Simulation summary

We ran PBE on a (100)-oriented monoclinic TiVGeSi3 surface in C2 (8.3 Å thick) and found that its work function Φ is 4.28 eV.
We ran PBEsol on a (11-20)-oriented rhombohedral Cd2NF surface in R-3m (6.9 Å thick) and found that its work function Φ is 4.56 eV.